Simulation summary

Q: What does DFT (r2SCAN) give for Sb migration by the interstitial mechanism in zinc-blende GaAs (space group F-43m) (path: the lowest for long-range travel, charge +1) (remark: a rival form or path lies close; this method missed its lab check)?
A: The lowest principal value of the elastic dipole difference, saddle point minus orientation-averaged ground state (positive = expansive) is -7.3 eV, the intermediate principal value of the saddle-point elastic dipole tensor relative to the orientation-averaged ground state (positive = expansive) is -1.2 eV and the largest principal value of the saddle-point elastic dipole tensor relative to the orientationally averaged ground-state dipole tensor (positive for lattice expansion) is 4.2 eV.

Q: What does HSE06 on r2SCAN geometries give for an O atom (bonded to 3 In and 1 Zn; 3.57 Å from the defect) at an O vacancy (charge +2; the missing O was bonded to 2 In and 1 Zn; nearest metals Zn at 2.3 Å, In at 2.3 Å, In at 2.5 Å, Zn at 3.0 Å and Zn at 3.1 Å) in amorphous ternary oxide containing indium and zinc in a mole ratio of 5 to 1 (remark: such values missed their lab check; a learned potential made the glass; the sign means little, as η is near 1)?
A: The ¹⁷O quadrupolar coupling constant C_Q is 3.25 MHz.

Q: What does DFT (r2SCAN) give for an O atom (bonded to 1 In and 3 Ga; 3.13 Å from the defect) at interstitial H (charge +1; as a hydroxyl; nearest metals Ga at 2.4 Å, Ga at 2.5 Å, Ga at 2.5 Å, Zn at 2.6 Å and In at 3.1 Å) in amorphous 1:3:2 indium-gallium-zinc oxide (remark: such values missed their lab check; a learned potential made the glass; the sign means little, as η is near 1)?
A: The ¹⁷O quadrupolar coupling constant C_Q is -2.06 MHz and the asymmetry parameter η of the electric field gradient tensor is 0.90.

Task: estimate the DFT (LDA) result for tetragonal Hf$_{0.5}$Zr$_{0.5}$O$_{2}$ (P42/nmc) whose cation sites are 3.12% La and 3.12% Gd and whose O sites are 1.56% vacant for charge compensation (stress-free, one quasi-random Hf15Zr15LaGdO63 cell) (remark: the same calculation in r2SCAN+rVV10 missed its lab check; the tetragonal cell is distorted, and is tetragonal only on average).
Answer: total energy relative to the ferroelectric orthorhombic phase (Pca21) 8.5 meV per formula unit

Task: estimate the hybrid DFT (HSE06) result for the complex formed by oxygen at a substitutional site and germanium at a substitutional site ($\mathrm{O_{C}}$–$\mathrm{Ge_{C}}$) in cubic diamond (C) (charge +1, spin 1/2, about Cs symmetry, nucleus: C with 4 C at 1.53 to 1.55 Å, 2.33 Å from the atom with the most spin).
Answer: smallest-magnitude principal component of the carbon-13 HFC tensor 25.1 MHz, ¹³C hyperfine tensor eigenvalue with the second-largest absolute value 25.7 MHz, largest-magnitude principal component of the carbon-13 HFC tensor 36.4 MHz and core spin-polarisation contribution to the ¹³C Fermi contact term -3.04 MHz

Task: estimate the TASK result for La on Si's site near the interface of SiO2 on Si0.75Ge0.25(001) strained to Si (1.7 Å into the amorphous SiO2 from interface 1, at a site bonded to 4 O) (remark: one site in one model; shallow levels aren't counted).
Answer: stable charge state across the Si$_{0.75}$Ge$_{0.25}$ band gap -1 e

Q: What does rev-vdW-DF2 on r2SCAN+rVV10 geometries give for one HCl molecule on free-standing monolayer 1H-MoS$_{2}$, one-ring hole (three Mo plus three S columns) (dissociated and chemisorbed) (remark: one such state, which may not be the lowest)?
A: The magnetic moment from the integrated net spin density is 0.00 μ_B.

Task: estimate the rev-vdW-DF2 result for the reaction Ru(chd)(CO)3* → Ru(CO)3* + chd* on Ru(10-15) precovered with 5.9 CO per nm² (1.69 nm² cell, chd: 1,3-cyclohexadiene) (remark: the barrier may be far too high, as the path may not begin at the reactant's lowest pose; DFT didn't follow the whole path).
Answer: ruthenium-carbon distance in the activated complex (bond being broken) 3.17 Å, absolute value of the transition-state imaginary frequency, frozen slab 140 cm⁻¹, transition-state net Bader charge of the adsorbate -1.18 e and ZPE difference between transition state and initial state -0.12 eV